Calculated properties

Ga0.625Mo0.375N (P6_3mc), random alloy; r2SCAN (remark: The cell didn't keep the structure that is given, since its atoms lie 0.29 Å (rms) from their sites, so its values are those of a distorted form); heat of formation -0.3 eV per atom
SrZr0.25Sn0.75O3 (I4/mcm), random alloy; r2SCAN (remark: The cell didn't keep the structure that is given, since the atoms of one kind of site moved 0.32 Å together, so its values are those of a distorted form); heat of formation -2.8 eV per atom
monoclinic indium(III) sulfide (C2/m); r²SCAN+rVV10; heat of formation -0.6 eV per atom; vs expt.: In2S3 (I41/amd): formation enthalpy -85 kcal/mol (298 K)
triclinic NaZn2(SO3)2(OH)·H2O (P-1); r²SCAN+rVV10; heat of formation -1.4 eV per atom